Computed values

## PuLi₂RbBr₆ [R3, no. 146]
r2SCAN+rVV10 results
saturation magnetisation μ_0M_s: 0.20 T